| Formula | System | Method | Remark | Equilibrium trap charge state with E_F at E_v of a-La₂O₃ [e] | Stable charge state with the Fermi level at the conduction band minimum of a-La₂O₃ [e] |
|---|---|---|---|---|---|
| H_i near the a-La₂O₃/a-SiO₂ interface | amorphous SiO₂ layer, 2.4 Å away from interface 1, bonded to 1 oxygen when the charge is +1 and to 1 silicon when it is -1 | TASK | one site in one model; shallow levels aren't counted; includes a wider rearrangement of the stack | 1 | -1 |
| V_O defect in the interface region of a-La₂O₃ on a-HfO₂ | distance to interface 1 = 3.2 Å, in a-HfO₂, Hf coordination number 4 | TASK | one site in one model; shallow levels aren't counted; the defect moves or rebonds away from this site; a lower structure may be missing | 2 | 0.00 |